Task: estimate the r2SCAN+rVV10 result for As2Te2S (R-3m).
Answer: main component Vzz of the EFG tensor at S -0.147 ×10²¹ V/m², (Vxx − Vyy)/Vzz at the S site 0.00, size of the S NMR quadrupolar coupling CQ 0.247 MHz and position of the highest-frequency peak in the sulfur NQR spectrum 0.124 MHz